Crystal & Symmetry & Functional & Remark & Excess enthalpy over a mechanical mixture of P4mm Na2Zn2CSe and P4mm Na2Zn2SiSe [meV per atom] \\
\hline
Zn4Na4SiCSe2 & I4mm, #107 & PW91 & doubtful: it includes the strain energy of another functional's geometry & -8.000 \\